DFT results

r2SCAN predicts that Ni5Ga2C in Cmm2 (remark: the magnetic order is undecided) has a net magnetic moment of 0.01 μB per atom.
r2SCAN gives Re5B6 in P6_3/mmc a net magnetic moment of 0.00 μB per atom.
r2SCAN+rVV10 gives half-Heusler FeTiTe a net magnetic moment of 0.00 μB per atom.
r2SCAN predicts that Zr24N31 in R3 has a net magnetic moment of 0.00 μB per atom.